Computed values

compound  system  theory  remark  mean internuclear distance r of the bonds taking part in the stretch [Å]
α-cristobalite SiO₂(101) slab bearing 4.9 single silanols (≡Si-OH) per square nanometer of surface  band of the Si-O stretch of O bonded to Hf and Si (mixed with the Hf-O stretch of O bonded to Hf and Si; one mode per cell) at the reacting site before the step Hf-O-H* + SiCl4 → Hf-O-SiCl3* + HCl (earlier: HfCl4 binds at O-H and loses Cl as HCl, then H2O replaces the grafted group's Cl with OH, releasing HCl (three times)), 1.6 nm² supercell  rev-vdW-DF2  -  1.621
clean Si(111)-2×2 with adatoms  band of the symmetric Si-H stretch of SiH2 bonded to two Si (one mode per cell) at the reacting site after the step Si2H6(g) → Si2H5* + H* (at an adatom and the nearest rest atom (bare Si and bare Si)), 1.5 nm² cell  GGA-PBEsol  the product may have lower forms  1.505